When AlSI (P213) is calculated with r2SCAN, the formation energy is -0.99 eV per atom. We ran r2SCAN on Ca4RuSi (Cm) and found that its formation energy is -0.26 eV per atom. We ran r2SCAN on Mg₂HgPo₃ (Fdd2, No. 43) and found that its formation energy is -0.53 eV per atom. When NaGaGeO₄ (Pnma, No. 62) is calculated with HSE06, the formation energy is -1.81 eV per atom. We ran r2SCAN on YSi3O (P-3m1) and found that its formation energy is -1.38 eV per atom. We ran r2SCAN on Hf₃CS₂ (P6₃/mmc, No. 194) and found that its formation energy is -1.55 eV per atom. We ran r2SCAN on BeGeP₂ (I4̄2d, No. 122) and found that its formation energy is -0.34 eV per atom. We ran r²SCAN+U on the copper tantalum oxide Cu₂Ta₄O₁₁ (P2₁, No. 4) and found that its formation energy is -2.69 eV per atom.